First-principles data

Within DFT (PBEsol), BAl3Sb4 (P-4m2) is found to have a density of 4.569 g/cm³, a mean distance to the nearest neighbour of 2.549 Å, a lattice constant a of 4.171 Å, a lattice constant c of 12.09 Å and a mean distance from the B site to its 4 nearest neighbours of 2.414 Å.